Computed values

amorphous InGaZnO4 of low density (5.24 g/cm³), Zn atom (bonded to 5 O; 3.23 Å from the defect) at an O vacancy holding one H (charge -1; as H on metal; the missing O was bonded to 2 Ga and 2 Zn; nearest metals Ga at 1.8 Å, Zn at 2.5 Å, Ga at 2.9 Å, In at 3.3 Å and Zn at 3.5 Å) by DFT (r2SCAN) (remark: not checked against measurements; a learned potential made the glass; it may ionize in a larger cell; metals trap two of the electrons, and in HSE06 such forms are almost never as stable as charge +1; includes a lasting rearrangement of the glass; without the cell's charged background, about 0.2 eV higher per unit of positive charge; with the core hole its sign may differ) => Zn 1s XPS binding energy shift (initial-state approximation) referenced to the mean of all Zn sites in the defect-free film -0.34 eV, initial-state contribution to the Zn 1s binding energy shift, referenced to the same atom with no defect present -0.01 eV